Calculated properties

When Ta2Ru5B2P in P4/mbm is calculated with DFT-r2SCAN, the zz component of the Ta electric-field-gradient tensor in its principal axis system is 24.8 ×10²¹ V/m², the asymmetry parameter of the electric field gradient at Ta is 0.79, the magnitude of e²qQ/h at the Ta site is 1903 MHz, the position of the highest-frequency peak in the tantalum NQR spectrum is 381 MHz, the zz component of the B electric-field-gradient tensor in its principal axis system is -0.19 ×10²¹ V/m² and the asymmetry parameter of the electric field gradient at B is 0.23. When Ba3Pb5 in Cmcm is calculated with DFT-r2SCAN, the density of states at the Fermi level with spin-orbit coupling is 0.50 per eV per atom. When Pb2ZnNpO8 in Cmmm is calculated with DFT-r2SCAN, the electron mass parallel to the c-axis is 0.99 m₀, the me* along a is 2.5 m₀ and the me* along b is 2.8 m₀. We ran DFT-r2SCAN on Hf2PtAg3 in P4mm and found that its volume is 18.1 Å³/atom. We ran r2SCAN+rVV10 on RbCaTaS4 in P2_1/m and found that its Rb 4p orbital occupancy per atom is 6.0, its rubidium 4p band centre (filled states only, valence band top at zero) is -9.79 eV, its Ta 5d orbital occupancy per atom is 3.7, its S 3p orbital occupancy per atom is 4.8 and its sulfur 3p band centre (filled states only, valence band top at zero) is -1.68 eV. When BaTi10O20 in P-1 is calculated with r2SCAN+U, the mean Bader atomic volume of barium is 26.7 Å3, the mean Bader atomic volume of titanium is 7.0 Å3 and the mean Bader atomic volume of oxygen is 13.7 Å3. When TiVMn2 in P4/mmm is calculated with DFT-r2SCAN, the zz component of the Ti electric-field-gradient tensor in its principal axis system is -0.06 ×10²¹ V/m², the asymmetry parameter of the electric field gradient at Ti is 0.00, the magnitude of e²qQ/h at the Ti site is 0.351 MHz, the position of the highest-frequency peak in the titanium NQR spectrum is 0.075 MHz, the zz component of the V electric-field-gradient tensor in its principal axis system is -0.66 ×10²¹ V/m² and the asymmetry parameter of the electric field gradient at V is 0.00. We ran DFT-r2SCAN on Cs2Rb3PuO6 in C2/m and found that its m(Pu) is 1.21 Bohr magnetons. We ran r2SCAN shifted to the HSE06 gap on BaZrO3 in R-3 and found that its no(589 nm) is 1.99 and its index of refraction for c-polarized light (589 nm) is 1.97. When Ho4IrIn in F-43m is calculated with DFT-r2SCAN, the average QTAIM charge of Ho is 1.06 e, the average QTAIM charge of Ir is -2.70 e and the average QTAIM charge of In is -1.53 e. We ran DFT-r2SCAN on Mg2Ir5AlP2 in P4/mbm and found that its perceptual lightness L* is 79, its colour parameter a* is -1, its CIELAB b* is 7 and its C* is 7. We ran DFT-r2SCAN on RhCu5Au4 in P4/mmm and found that its Rh 4d partial density of states at the Fermi level per eV per Rh atom is 1.80, its Cu 3d partial density of states at the Fermi level per eV per Cu atom is 0.17 and its Au 5d partial density of states at the Fermi level per eV per Au atom is 0.090. When the 99Ru Mössbauer spectrum of Ti4Ru in R-3m is calculated with DFT-r2SCAN, the Ru isomer shift δ (vs. Ru metal) is 0.18 mm/s, the Ru quadrupole coupling constant is 0.18 mm/s, the zz component of the Ru electric-field-gradient tensor in its principal axis system is 2.33 ×10²¹ V/m² and the asymmetry parameter of the electric field gradient at Ru is 0.00. We ran r2SCAN+rVV10 shifted to the HSE06 gap on C13H13FO4S in P-1 and found that its refractive index n (λ → ∞) is 1.71, its high-frequency dielectric constant ε∞ is 2.93, its n(589 nm) is 1.75, its long-wavelength birefringence is 0.251, its Δn at 589 nm is 0.289 and its Vd is 26. We ran DFT-r2SCAN on Y2AsP in R-3m and found that its formation energy per atom is -1.84 eV/atom. When EuCoSiN in P4/nmm is calculated with DFT-r2SCAN, the shortest Si–N bond length is 1.74 angstrom, the shortest Co–Si bond length is 2.23 angstrom and the shortest Eu–N bond length is 2.43 angstrom.